## amorphous In-Zn mixed oxide with a molar In-to-Zn ratio of 5:1, In atom (bonded to 5 O at 2.07 to 2.45 Å), quenched sample no. 3, free of defects
HSE06 on r2SCAN geometries results
remark: such values missed their lab check, which had only other elements; a learned potential made the glass
¹¹⁵In NQCC (C_Q): -232 MHz

## amorphous-phase Hf₂Si₂O₅N₂, reaction Hf-N + HCl → Hf-Cl + H-N of one molecule with one Hf-N bond, at one 2.55 Å bond picked as typical, with the attacked Hf bonded to 3 N and 3 O, and the leaving N to 2 Si and 2 Hf at angles of 94°, 97° and 132° to the bond
r2SCAN+rVV10 results
remark: a learned potential made the glass; other bonds change too; the molecule falls apart with no barrier; the attacked bond doesn't fully break; includes a lasting rearrangement of the glass
ZPVE contribution to the reaction energy ΔEr (w.r.t. the gas-phase reactant and guest-free glass): 0.18 eV

## vacant Si site near the interface between a SiO₂ overlayer and Si₀.₇₅Ge₀.₂₅(110) constrained to the in-plane lattice of Si, 8.7 Å into Si₀.₇₅Ge₀.₂₅ from interface no. 1, site having 3 Ge and 1 Si atoms as bonding partners
HISS results
remark: one site in one model; the same calculation in HSE06 missed its lab check
(0/-1) charge transition level above the VBM of Si₀.₇₅Ge₀.₂₅: 0.79 eV

## carbon (Fd3̄m, no. 227), Mg–vacancy pair (Mg_C–V_C), total spin moment of 3 μB in the -1 charge state and 2 μB in the -2 charge state
r²SCAN results
remark: the spin is unsure; such values missed their lab check
lattice relaxation energy in charge state -1, starting from the relaxed structure of charge state -2: 0.08 eV
Huang–Rhys factor in charge state -1, starting from the geometry of charge state -2: 1.1
accepting-mode phonon energy ħΩ for charge state -1, along the -1/-2 configuration coordinate: 74 meV
lattice relaxation energy in charge state -2, starting from the relaxed structure of charge state -1: 0.10 eV
Huang–Rhys factor in charge state -2, starting from the geometry of charge state -1: 1.3
accepting-mode phonon energy ħΩ for charge state -2, along the -1/-2 configuration coordinate: 74 meV

## tungsten mononitride (Pm3̄m, no. 221), V_N–S complex
r2SCAN+rVV10 on rescaled r2SCAN geometries results
remark: not checked against measurements; the lowest interstitial has a host atom off its site, which may take a high barrier to reach; in the undisturbed crystal it would dissolve less, bind to vacancies more strongly and perhaps move faster
base-10 logarithm of the number of vacancies per host atom needed to bind half of the sulfur atoms at 100 °C: -45.1
base-10 logarithm of the number of vacancies per host atom needed to bind half of the sulfur atoms at 400 °C: -24.9
base-10 logarithm of the number of vacancies per host atom needed to bind half of the sulfur atoms at 800 °C: -15.5

## P in the fcc-Cu Σ9(111)/(1̄1̄5)[11̄0] asymmetric tilt GB, solute swapped for a Cu atom 2.4 Å from the plane of the boundary, one per 1.00 nm² of boundary area
r²SCAN results
remark: this method missed its lab check
energy of the segregated solute minus that of the solute on a substitutional site in bulk Cu: -0.35 eV

## clean beta-phase Si₃N₄(101̄0) substrate after WF₆ adsorption, coverage 0.76 per nm², reacted: split into WF4 (on N) and 2 × F (on Si), 2 W-F bonds opened
RPBE-D3//r2SCAN+rVV10 results
remark: not checked against measurements; other products may be lower
ΔE_ads, reactive, from the gas phase (exothermic < 0): -6.33 eV

## monoclinic ZrO2 (P21/c), Ge on Zr's site next to Si on Zr's site, in its lowest form at each charge
DD-r2SCAN results
remark: not checked against measurements
trace of the relaxation volume tensor for q = -2, EF at the VBM: 18.7 Å3
relaxation volume of the defect with charge -2, electron chemical potential at the CBM: 18.1 Å3
sensitivity of the defect formation energy to biaxial tensile strain in the (001) plane, charge state -2, electron chemical potential at the VBM: -51 meV/%
strain derivative of the defect formation energy under uniaxial tension along [100], charge state -2, Fermi level at the VBM: -173 meV/%